When a Fe–H defect pair (Fe_i–H_i) in diamond cubic Si (charge +2, spin 3/2, about Cs symmetry, nucleus: Si with 4 Si at 2.34 to 2.36 Å, 4.79 Å from the atom with the most spin, mean of 2 alike) is calculated with r2SCAN on HSE06 geometries, the net spin on the atom (in its Voronoi cell) is 0.019 electrons.
When a Si–vacancy defect pair (Si_N–v_N) in β-Si3N4 (charge +1, spin 1/2, on the N site with 3 Si at a mean 1.73 Å and the N site with 3 Si at a mean 1.74 Å, about C1 symmetry, nucleus: Si with 4 N at 1.72 to 1.74 Å, 5.93 Å from the atom with the most spin) is calculated with HSE06 hybrid DFT, the net spin on the atom (in its Voronoi cell) is 0.009 electrons, the net s spin on the atom (in its PAW sphere) is 0.002 electrons, the net p spin on the atom (in its PAW sphere) is 0.005 electrons and the net d spin on the atom (in its PAW sphere) is 0.002 electrons.
We ran HSE06 hybrid DFT on N on C's site next to P on C's site in 4H-SiC in P63mc (4H polytype, charge +1, spin 1/2, on the hexagonal site of C and the hexagonal site of C, about C1 symmetry, nucleus: C with 4 Si at 1.87 to 1.89 Å, 3.26 Å from the atom with the most spin) (remark: sensitive to the k-mesh) and found that its net spin on the atom (in its Voronoi cell) is 0.029 electrons, its net s spin on the atom (in its PAW sphere) is 0.003 electrons and its net p spin on the atom (in its PAW sphere) is 0.006 electrons.
We ran HSE06 hybrid DFT on an oxygen divacancy (v_O–v_O) in monoclinic ZrO2 (charge -1, spin 1/2, on the O site with 4 Zr at a mean 2.21 Å and the O site with 4 Zr at a mean 2.21 Å, about Ci symmetry, nucleus: Zr with 5 O at 2.06 to 2.26 Å, with the most spin, mean of 2 alike) and found that its net spin on the atom (in its Voronoi cell) is 0.286 electrons, its net s spin on the atom (in its PAW sphere) is 0.017 electrons, its net p spin on the atom (in its PAW sphere) is 0.004 electrons, its net d spin on the atom (in its PAW sphere) is 0.135 electrons and its net f spin on the atom (in its PAW sphere) is 0.001 electrons.
When substitutional Ag on the Si site (Ag_Si) in alpha-quartz SiO2 (charge 0, spin 1/2, about C2 symmetry, nucleus: Si with 4 O at 1.61 to 1.62 Å, 4.13 Å from the atom with the most spin, mean of 2 alike) is calculated with r2SCAN on HSE06 geometries (remark: HSE06, which gave the structure, may spread the hole too far), the net spin on the atom (in its Voronoi cell) is 0.001 electrons.
When substitutional S on the O site (S_O) in monoclinic HfO2 in P21/c, #14 (charge +1, spin 1/2, on the O site with 3 Hf at a mean 2.08 Å, about C1 symmetry, nucleus: Hf with 6 O at 2.05 to 2.25 Å and 1 S at 2.43 Å, 2.43 Å from the atom with the most spin) is calculated with r2SCAN on HSE06 geometries (remark: this charge is never the stable one), the net spin on the atom (in its Voronoi cell) is 0.012 electrons.
We ran HSE06 hybrid DFT on substitutional C on the O site (C_O) in ordered Hf0.5Zr0.5O2 in Pc, #7 (polar orthorhombic phase, Hf and Zr in alternate (001) planes, charge +1, spin 1/2, on the O site with 2 Hf and 2 Zr at a mean 2.19 Å, about C1 symmetry, nucleus: Hf with 6 O at 2.02 to 2.36 Å and 1 C at 2.53 Å, 2.53 Å from the atom with the most spin) (remark: this charge is never the stable one) and found that its net spin on the atom (in its Voronoi cell) is 0.039 electrons, its net s spin on the atom (in its PAW sphere) is 0.001 electrons, its net p spin on the atom (in its PAW sphere) is 0.004 electrons and its net d spin on the atom (in its PAW sphere) is 0.024 electrons.
When a vacancy of N in Si2N2O in Cmc21 (charge -2, spin 1/2, about C1 symmetry, nucleus: Si with 1 O at 1.64 Å and 3 N at 1.68 to 1.75 Å, 3.24 Å from the atom with the most spin) is calculated with DD-PBE0 on HSE06 geometries, the net spin on the atom (in its Voronoi cell) is 0.017 electrons.
When a missing In atom (v_In) in zinc-blende InP (charge -1, spin 1, about C2v symmetry, nucleus: In with 4 P at 2.56 Å, 4.8 Å from the atom with the most spin, mean of 6 alike) is calculated with r2SCAN on HSE06 geometries (remark: a lower, rearranged state exists; the ground state is unsure), the net spin on the atom (in its Voronoi cell) is -0.001 electrons.
We ran DD-PBE0 on HSE06 geometries on a H–O defect pair (H_i–O_i) in zinc-blende Si0.5Ge0.5 (an ordered alloy, charge 0, spin 1/2, about Cs symmetry, nucleus: Ge with 3 Si at 2.38 to 2.39 Å and 1 O at 2.60 Å, with the most spin) (remark: this charge is never the stable one) and found that its net spin on the atom (in its Voronoi cell) is 0.393 electrons.
When interstitial C in zinc-blende GaAs in F-43m (charge +1, spin 1/2, about C2v symmetry, nucleus: Ga with 1 C at 1.90 Å and 2 As at 2.36 Å, 1.9 Å from the atom with the most spin) is calculated with r2SCAN on HSE06 geometries, the net spin on the atom (in its Voronoi cell) is -0.007 electrons.
We ran HSE06 hybrid DFT on substitutional Ni on the Zn site (Ni_Zn) in wurtzite ZnO (charge +1, spin 3/2, about C3v symmetry, nucleus: Ni with 4 O at 1.86 to 1.87 Å, part of the defect and with the most spin) and found that its net spin on the atom (in its Voronoi cell) is 2.116 electrons, its net s spin on the atom (in its PAW sphere) is -0.004 electrons, its net p spin on the atom (in its PAW sphere) is 0.036 electrons and its net d spin on the atom (in its PAW sphere) is 2.020 electrons.